Relaxed structures from a DFT study of B on P's site in In4AsP3 (P-43m)

They can include metastable forms and reference structures, such as a clean host or a free molecule. Learned potentials proposed many of the starting structures, and made any amorphous part.

A periodic cell (As6BIn24P17), relaxed in HSE06 with forces of up to 0.13 eV/Å left:
48
Lattice="-5.9341 -5.9341 5.9341 -5.9341 5.9341 5.9341 -5.9341 0 -11.8683" pbc="T T T"
In -7.435 -1.469 -10.341
P -8.891 0.047 -8.884
In -7.435 1.72 -7.554
In -10.335 -1.489 -7.433
P -8.854 -2.967 -5.96
As -5.949 0.096 -6.028
As -11.851 -5.839 -5.852
As -11.895 -0.095 -5.865
P -8.941 2.972 -5.921
In -7.416 -1.457 -4.483
In -10.377 1.468 -4.419
In -10.368 -4.211 -4.319
In -13.371 -1.7 -4.314
B -11.85 -2.964 -2.981
P -14.825 -0.039 -2.968
P -8.911 -0.044 -2.977
P -2.965 -0.006 -2.97
P -11.865 2.969 -2.973
P -5.954 2.96 -2.98
In -10.372 -1.703 -1.623
In -16.321 -1.455 -1.461
In -4.423 -1.53 -1.519
In -13.352 1.468 -1.528
In -7.465 1.489 -1.525
In -10.362 4.466 -1.536
As -11.835 -0.092 -0.076
P -8.876 -2.988 -0.001
As -5.944 -0.011 -0.017
P -8.915 2.974 -0.025
In -10.362 -4.431 1.498
In -13.396 -1.487 1.494
In -7.43 -1.515 1.509
In -10.356 1.472 1.462
In -4.451 1.495 1.507
In -7.444 4.404 1.512
P -14.84 0.044 2.938
P -11.863 2.962 2.916
P -5.912 -2.971 2.972
P -8.901 -0.011 2.964
P -5.939 2.961 3.009
In -7.439 -4.428 4.429
In -10.375 -1.515 4.418
In -13.351 1.494 4.417
In -7.443 1.468 4.467
P -8.925 -2.986 5.928
As -11.859 -0.01 5.942
P -8.885 2.974 5.95
In -10.338 1.492 7.449
